Calculated properties

## InAlO3 in P63/mmc, start: r²SCAN, carriers: electrons
G0W0@r2SCAN results
electron mass by G0W0, in the lightest direction: 0.28 mₑ
electron mass by G0W0, in the heaviest direction: 0.29 mₑ
assured density-of-states mass of the electrons by G0W0: 0.28 mₑ
complexity factor of the electrons by G0W0: 1
assured complexity factor of the electrons by G0W0: 1